When Al diffusion via vacancies in W<sub>2</sub>C (tungsten carbide) (space group P-31m, trigonal) (replacing tungsten, with a tungsten-site vacancy as its partner) is calculated with optB86b-vdW on r2SCAN geometries (remark: not checked against measurements; activation energies built on it missed their lab check), the migration barrier E<sub>m</sub> (∥ [001]) is 2.64 eV, the upper bound on the migration barrier for three-dimensional diffusion is 3.01 eV and the highest transition-state energy among the impurity hops, referenced to the ground-state impurity–vacancy complex is 1.02 eV.